We ran r²SCAN on SrCu2Sb2 [P4/nmm] and found that its E_f is -0.50 eV per atom.
When Ti2PbCaO6 [Pmc21, No. 26] is calculated with HSE, the E_f is -2.80 eV per atom.
We ran r2SCAN+rVV10 on Nb3Te4Se2 [C2/m, No. 12] and found that its E_f is -0.69 eV per atom.
We ran r²SCAN on NaWO3 [Pm-3m] and found that its E_f is -2.29 eV per atom.
We ran HSE on Mg2Ge3O8 [C2/m, No. 12] and found that its E_f is -2.06 eV per atom.
When SnGa4Sb2Se [I-42m, No. 121] is calculated with r2SCAN+rVV10, the E_f is -0.22 eV per atom.
We ran r²SCAN on defect chalcopyrite HgGa2S4 [I-4] and found that its E_f is -0.67 eV per atom.
We ran HSE on ZrSnO4 [P2/c] and found that its E_f is -2.60 eV per atom.
When FeCaO2 [P-421m, No. 113] is calculated with r²SCAN, the E_f is -2.28 eV per atom.
We ran r2SCAN+U on LaGd2CuO6 [P-1] and found that its E_f is -3.02 eV per atom.
We ran r2SCAN+rVV10 on rock-salt PbSe [Fm-3m, No. 225] and found that its E_f is -0.67 eV per atom. Measurements on it find a formation enthalpy of -102.9 kJ/mol (298 K).
We ran HSE on MoSr3N4 [Pbca, No. 61] and found that its E_f is -0.93 eV per atom.
When Bi2Te2O7 [C2/m, No. 12] is calculated with HSE, the E_f is -1.04 eV per atom.
When CoFeMn6 [P4/mmm, No. 123] is calculated with r²SCAN, the E_f is -0.03 eV per atom.
We ran r²SCAN on InCdAg2 [Pmm2, No. 25] and found that its E_f is -0.05 eV per atom.
When double perovskite WNiBa2O6 is calculated with r2SCAN+U, the E_f is -2.62 eV per atom.
When orthorhombic BeSiN2 is calculated with r²SCAN, the E_f is -1.40 eV per atom.
We ran r2SCAN+rVV10 on SnBeAg2S4 [I-4, No. 82] and found that its E_f is -0.54 eV per atom.
We ran r2SCAN+rVV10 on Zn2MgTe3 [Cmc21, No. 36] and found that its E_f is -0.68 eV per atom.
When SnY3C [Pm-3m, No. 221] is calculated with r2SCAN+rVV10, the E_f is -0.81 eV per atom.
We ran r²SCAN on Rb2PaF7 [C2/c] and found that its E_f is -3.77 eV per atom.
When Ni3K2Ge5O14 [P-1, No. 2] is calculated with r2SCAN+U, the E_f is -1.79 eV per atom.
When FeSr2O3 [Immm, No. 71] is calculated with r²SCAN, the E_f is -2.50 eV per atom.
When Pt3Te2 [R32, No. 155] is calculated with r2SCAN+rVV10, the E_f is -0.24 eV per atom.